First-principles data

| Compound | Symmetry | Method | Calculated band-gap energy [eV] |
|---|---|---|---|
| AlSb3Ti5 | P63/mcm | r2SCAN | 0.00 |